## reaction 2 MoOCl4(g) + 3 N2H4(g) → Mo2N(s) + 5/2 N2(g) + 8 HCl(g) + 2 H2O(g)
optB88-vdW//rev-vdW-DF2 results
remark: this method missed its lab check, putting depositions too far uphill
electronic reaction energy ΔEr: 0.17 eV
free energy change of the reaction at 200 °C, 1 bar of each gas: -5.76 eV
free energy change of the reaction at 300 °C, 1 bar of each gas: -6.77 eV
free energy change of the reaction at 400 °C, 1 bar of each gas: -7.79 eV

## SiHBr2* → SiHBr* + Br* on the Si-terminated Mo5Si3(110) surface
r²SCAN+rVV10//rev-vdW-DF2 results
remark: the same calculation in rev-vdW-DF2 missed its lab check
transition-state energy relative to the adsorbed reactant: 0.86 eV

## amorphous phase of In-Ga-Zn-O with 2:3:1 cation stoichiometry, O atom (bonded to 3 In; 3.58 Å from the defect) at an O vacancy holding one H (charge -1; as H on metal; the missing O was bonded to 2 In and 1 Ga; nearest metals In at 1.6 Å, Ga at 2.4 Å, In at 2.4 Å, Ga at 2.8 Å and Zn at 3.1 Å)
r²SCAN results
remark: such values missed their lab check; a learned potential made the glass; metals trap two of the electrons, and in HSE06 such forms are almost never as stable as charge +1
¹⁷O quadrupole coupling constant (C_Q): 5.76 MHz
EFG tensor asymmetry: 0.26

## perovskite-structured LaLuO3, (111) film at +2% biaxial strain, space group P21/c, pseudocubic axes a ≤ b ≤ c, single domain at 0 K and fixed strain
r²SCAN+rVV10 with PBEsol's Born charges and ε∞ results
remark: not checked against measurements
through-thickness large-signal dielectric constant κ for a ±1 MV/cm field swing: 31.1
induced OOP polarization at a bias field of 1 MV/cm: 2.66 μC cm⁻²
volumetric energy storage density (ESD) at 1 MV/cm applied across the film thickness: 1.35 J/cm³

## a-In-Zn-O (cation ratio In:Zn = 1:3), Zn atom (bonded to 4 O; 3.74 Å from the defect) at an O vacancy holding two H (charge 0; as two H on metals; the missing O was bonded to 3 In and 1 Zn; nearest metals In at 1.7 Å, Zn at 2.3 Å, In at 2.4 Å, In at 2.7 Å and In at 3.6 Å)
HSE06 on r²SCAN geometries results
remark: such values missed their lab check; a learned potential made the glass; the sign means little, as η is near 1
QCC C_Q for Zn-67: -23.9 MHz

## a-In-Zn-O (cation ratio In:Zn = 1:2), O atom (bonded to 2 In and 2 Zn; 2.88 Å from the defect) at an O vacancy holding one H (charge +1; as H on metal; the missing O was bonded to 3 Zn; nearest metals Zn at 1.7 Å, Zn at 1.8 Å, Zn at 2.7 Å, Zn at 2.9 Å and Zn at 3.2 Å)
LAK on r²SCAN geometries results
remark: such values missed their lab check; a learned potential made the glass
¹⁷O quadrupole coupling constant (C_Q): 4.85 MHz

## reaction Rh(CH2CHCHCH2)(Cp)* → Rh(cyclo[CCHCHCHCH])(CH2CHCHCH2)* + H* on Rh(111) precovered with 5.7 NH per nm², 1.57 nm² cell
r²SCAN+rVV10//rev-vdW-DF2 results
remark: the same calculation in rev-vdW-DF2 missed its lab check on clean surfaces' barriers; an adsorbate's ring lies on the surface, and has nearly left its metal; an adsorbed state may be short-lived; the slab's lower magnetic state isn't used
transition-state energy relative to the adsorbed reactant: 0.40 eV

## amorphous phase of In-Ga-Zn-O with 1:3:2 cation stoichiometry, In atom (with a share of the trapped electrons; neighbours O at 2.10, 2.21, 2.23 and 2.56 Å; nearest metal Zn at 2.57 Å; 2.73 Å from the defect) at interstitial H (charge -1; as a hydroxyl; nearest metals Zn at 2.4 Å, Zn at 2.4 Å, Zn at 2.4 Å, Ga at 2.6 Å and In at 2.7 Å)
r²SCAN results
remark: such values missed their lab check, which had only other elements; a learned potential made the glass; metals trap two of the electrons, and in HSE06 such forms are almost never as stable as charge +1; includes a lasting rearrangement of the glass
¹¹⁵In nuclear quadrupole coupling constant (C_Q): -424 MHz
EFG tensor asymmetry: 0.18

## AbA/BcB/CaC/AbA/CaC/BcB-stacked 6-layer WS2, sites lettered from the bottom, anions in capitals
optB86b-vdW results
remark: not checked against measurements
fixed lattice constant (a = a_monolayer): 3.168 Å
out-of-plane potential difference (top minus bottom, in vacuum): -57.6 mV
OOP 2D polarization (positive when pointing up): -0.510 pC/m

## amorphous phase of In-Ga-Zn-O with 3:2:1 cation stoichiometry, In atom (bonded to 6 O; 2.62 Å from the defect) at interstitial H (charge -1; as H on metal; nearest metals In at 1.8 Å, Ga at 1.9 Å, Ga at 2.3 Å, In at 2.6 Å and Ga at 3.7 Å)
r²SCAN results
remark: such values missed their lab check, which had only other elements; a learned potential made the glass; usually not the lowest form at this charge; includes a lasting rearrangement of the glass
¹¹⁵In nuclear quadrupole coupling constant (C_Q): -78 MHz
EFG tensor asymmetry: 0.36

## formation of [Hf(C6H12NO3)(OH)(H2O)2] from [Hf(OH)4(H2O)2] and C6H15NO3 in aqueous solution with release of 3 H2O, ligand, in any protonation state: triethanolamine
ωB97M-V/SMD//B3LYP-D4 with 12 explicit outer waters results
remark: not checked against measurements, and ωB97M-V/SMD's mean absolute error on binding constants is 2.5 log units
common logarithm of the reaction equilibrium constant at 25 °C: 8.5
standard Gibbs energy of reaction (ΔrG°) at 25 °C: -48.5 kJ/mol

## CH3CH2C* → CH3CHC* + H* on the Al-terminated Ni2Al3(10-11) surface
rev-vdW-DF2 results
C-H bond length in the transition state (breaking bond): 1.91 Å
TS imaginary mode frequency with a frozen slab (absolute value): 482 cm^-1
net atomic Bader charges summed over the adsorbate in the transition state: -2.46 e
ZPE correction to Ea,fwd: -0.18 eV